4H-SiC, complex formed by vanadium on the Si site and Cl on the C site, 4H polytype, charge +1, spin 3/2, on the quasi-cubic site of C and the quasi-cubic site of Si, about Cs symmetry, nucleus: Cl with 3 Si at 2.24 to 2.55 Å and 1 V at 2.35 Å, part of the defect, 2.35 Å from the atom with the most spin | DFT-HSE06 (remark: the isotropic part lacks core polarization; in a test radical the isotropic part was over 25% off the all-electron value) | ³⁵Cl HFC tensor principal component (smallest in magnitude): 24.1 MHz | ³⁵Cl principal hyperfine coupling constant of intermediate magnitude: 25.1 MHz | ³⁵Cl A-tensor eigenvalue with the largest absolute value: 26.6 MHz